First-principles data

## a-InGaZnO4 cooled at a rate of 3 × 10¹² K/s, O atom (bonded to 2 In and 1 Zn at 1.86 to 2.10 Å), pristine, quenched model 8
r²SCAN with semicore states results
remark: such values missed their lab check; a learned potential made the glass
¹⁷O C_Q: 4.24 MHz